At the r2SCAN+rVV10 level, hydroxylated MgO(111), with 13.1 bridging OH per nm², after adsorbing 8.7 HCl per nm² (0.92 nm² cell) (remark: a rebuilt layer, which a real surface needn't reach; from a provisional projection) shows a H-O ICOHP (avg.), added H attached to 1 O of -8.95 eV and a mean BO(H–O) by ICOBI, added H bonded to 1 O of 0.72.
According to r2SCAN+rVV10, hydroxylated m-ZrO₂(001) (7.5 bridging OH/nm²) after adsorption of 0.9 HCl/nm² (1.07 nm² cell) (remark: from a provisional projection) has a H-O ICOHP (avg.), added H attached to 1 O of -9.24 eV and a mean BO(H–O) by ICOBI, added H bonded to 1 O of 0.77.